With r2SCAN+rVV10, we obtain for monoclinic Ca2Ho3Se6 in C2/m (remark: 4f moments left out) a magnetization M of 0.00 μ_B/atom.
Calculations on monoclinic Li4NiSb2O8 in P21/c (temperature: 300, mass of: Sb, mass: 31.0) with Boltzmann equation in r2SCAN+U, with Sb's mass set to 31 yield an average frequency-normalised phonon broadening at room temperature from Boltzmann transport in r2SCAN+U with a modified mass for one element of 2.30 %, an off-diagonal fraction of the phonon thermal conductivity at room temperature in an r2SCAN+U BTE calculation with the mass of one atomic species changed of 24.00 %, a ratio of four-phonon to total scattering for heat-transporting modes at room temperature in an r2SCAN+U BTE calculation with the mass of one atomic species altered of 6.0 % and a Λ50 at room temperature (phonon BTE, r2SCAN+U, mass of one element changed) of 32.8 nm.